* Cu<sub>3</sub>CoSe<sub>4</sub> (space group P-43m): MACE-MPA-0 (machine-learned potential) polycrystalline longitudinal sound velocity 2.883 km/s, polycrystalline shear wave velocity 1.634 km/s, Θ<sub>D</sub> (elastic) 193.4 K
* Ga<sub>7</sub>Al<sub>3</sub> (space group P-1), neutral gallium-site vacancy (site 3 of 4), Ga-rich limit, 30-atom supercell: DFT-PBEsol E<sub>f</sub> 0.39 eV
* Ti4MoSi3 (space group Cmmm), neutral Ti-on-Mo antisite, 32-atom cell: DFT (r2SCAN) density of states N(E) averaged over approximately E<sub>F</sub> ± 0.4 eV 0.742 states/eV per atom
* AlB2-type molybdenum diboride: revTPSS density of states N(E) averaged over approximately E<sub>F</sub> ± 0.4 eV 0.491 states/eV per atom
* Cs3K2AuAs2 (space group R-3m), (11-20) surface, 6.0 Å film: N12 (remark: doubtful: it includes the strain energy of another functional's geometry) surface energy σ 0.14 J/m2
* Hf<sub>4</sub>Zr<sub>4</sub>CN<sub>7</sub> (space group Cm), neutral zirconium-site vacancy (site 2 of 4), relative to the pure elements, supercell of 48 atoms: DFT-PBEsol E<sub>f</sub> 3.28 eV
* TiPt<sub>9</sub>Pd<sub>2</sub> (space group P4/mmm), cadmium dopant on a palladium site, 1/4 substitution: DFT (r2SCAN) substitutional energy -0.79 eV
* In<sub>3</sub>Ga<sub>2</sub>Te<sub>5</sub>(110) slab (space group I4/mmm), 9.1 Å thick film: PET-MAD-S 1.6 (machine-learned potential) surface energy σ 0.27 J/m2